Computed values

r²SCAN on r²SCAN+rVV10 geometries run on OH-terminated m-HfO₂(1̄11) (terminal OH: 2.3 nm⁻², bridging OH: 2.3 nm⁻²), surface Hf atom (bonded to 6 O, and to Cl of the adsorbate; 1.8 Å below the adsorbate-free surface's top heavy atom; one of 2 alike) beside intact adsorbed SiCl4, coverage 0.76 per nm² (remark: at best metastable, as a reacted form is lower) finished: Hf Bader charge (ground state) = 2.64 e, net Bader charge of the core-ionized hafnium atom, core-hole charge included = 2.77 e, spread of initial-state Hf 4f7/2 binding-energy shifts over like sites (maximum minus minimum) = 0.24 eV